{"compound": "transition state for diffusion of H into the Mo/Si-terminated tetragonal MoSi2(110) surface", "system": "1.9 H/nm², most stable subsurface site at depth ≤ 2.15 Å ↔ most stable site at depth 2.15–4.3 Å", "method": "rev-vdW-DF2", "lower transverse-mode frequency of hydrogen in the rigid-lattice approximation [1/cm]": 1575, "larger of the two hydrogen normal-mode frequencies transverse to the reaction path with the host immobilized [1/cm]": 1823}
{"compound": "interstitial H in the subsurface of Si-terminated ZrSi₂(021)", "system": "axes c < a < b, the most weakly bound atom of an adsorbed layer of 9.8 H atoms/nm² (6 per cell), with the others left on the surface, most stable site 2.58 to 5.16 Å deep", "method": "rev-vdW-DF2", "lowest of three vibrational eigenfrequencies with only the H atom free to move [1/cm]": 453, "middle of three vibrational eigenfrequencies with only the H atom free to move [1/cm]": 1275, "highest of the three vibrational frequencies of H (host atoms fixed) [1/cm]": 1318}